- HfZrCN in I-4m2, (100) surface, 6.9 Å film: HSE06 hybrid DFT calculated band gap 0.00 eV
- AlIn2N2P in Pm, As-for-P substitution (next to 4 In), 1 out of 4: r2SCAN meta-GGA density of states within about 0.4 eV of the Fermi level 0.056 states/eV per atom
- Pt2Ir, (10-10) slab, film thickness ~12 Å, {211}-oriented with respect to the parent cubic axes, Ni in place of the outermost Pt: HSE06 hybrid DFT density of states within about 0.2 eV of the Fermi level 0.676 states/eV per atom, spin polarisation near the Fermi level 1.03 %, largest spin moment on one atom 1.461 μB
- Al4InN2P3 in R3m: SevenNet-l3i5 (machine-learned potential) lowest optical phonon at the zone centre (negative if imaginary) 51.77 cm⁻¹
- Ga2PtZr (001) surface in Pnma, 9.8 Å thick film: HSE12 calculated band gap 0.00 eV
- MoCoSi in F-43m, (110) surface, 5.8 Å film: DFT (PBEsol) work function 4.81 eV
- Ir2Ba2BGe2 in C2/m: HSE06 hybrid DFT calculated band gap 0.00 eV
- Fr3As in P63/mmc: r2SCAN meta-GGA (remark: doubtful: the average over energy may be far from the value at the Fermi level itself, and can even change the other way) density of states within about 0.4 eV of the Fermi level 0.730 states/eV per atom
- Al4Mo in Cm, Cd-for-Mo substitution (10-fold site), 1 out of 6: BEEF-vdW density of states within about 0.4 eV of the Fermi level 0.311 states/eV per atom
- MnGeSe4 in P2/m: HSE06 hybrid DFT density of states within about 0.2 eV of the Fermi level 0.147 states/eV per atom, spin polarisation near the Fermi level 59.87 %, largest spin moment on one atom 3.613 μB
- Sc2Ba2Sb2P (100) surface in I4/mmm, 4.9 Å thick film: HSE06 hybrid DFT work function 2.12 eV
- Bi2Sb2Ga2Te9 in C2/m, isolated sheet, 2-layer: r2SCAN+rVV10 electron affinity 4.73 eV
- AlGa7P7As in Cm, neutral P vacancy (site 6 of 7), 32-atom supercell, referenced to the pure elements: r2SCAN meta-GGA formation energy 3.65 eV
- Fe2Co3Ni2 in R3m, (11-20) surface, 3.7 Å film: PET-OMat-S (machine-learned potential) surface energy 2.40 J/m²
- Bi2BaB2O7 in R32: r2SCAN meta-GGA volume 14.5 Å³ per atom
- Sn2GaLa6 (10-10) surface in P-62m, 7.1 Å thick film: DFT (PBEsol) density of states within about 0.2 eV of the Fermi level 1.394 states/eV per atom